Calculated properties

| compound | space group | system | method | remark | result |
|---|---|---|---|---|---|
| zinc-blende GaP | F-43m | interstitial H, charge +1, C3v symmetry | RPBE at r²SCAN's lattice | - | d(H–P) at the defect (64-atom host supercell, 1 k-point) 1.424 Å |
| zircon-type ZrSiO₄ | - | H–P defect pair (Hᵢ–P_Si), q = -2, point group C1 | RPBE at r²SCAN's lattice | the structure may be metastable in r2SCAN | bond length r(H–P) in the defect centre 1.406 Å |